Computed values

(0001) face of ruthenium with 25% of its hcp hollows filled by oxygen in a 2×2 superstructure, surface Ru atom (bonded to 9 Ru, and to O of the adsorbate; 1.2 Å below the adsorbate-free surface's top heavy atom) beside intact adsorbed O3, at a coverage of 0.99/nm² | r2SCAN on r2SCAN+rVV10 geometries (remark: at best metastable, as a reacted form is lower) | Bader charge of Ru (ground state): 0.26 e | Bader charge of Ru (with the core hole, counting its charge): -0.06 e